DFT results

At the r²SCAN level, an O atom (bonded to 2 Ga and 1 Zn; 3.91 Å from the defect) at an O vacancy (charge +2; the missing O was bonded to 2 Ga and 1 Zn; nearest metals Zn at 1.9 Å, Ga at 2.1 Å, Ga at 2.7 Å, In at 3.6 Å and Ga at 3.8 Å) in non-crystalline InGaZnO₄ (remark: such values missed their lab check; a learned potential made the glass; includes a lasting rearrangement of the glass) shows a ¹⁷O quadrupole coupling constant (C_Q) of 4.62 MHz and a quadrupolar asymmetry parameter ηQ of 0.63.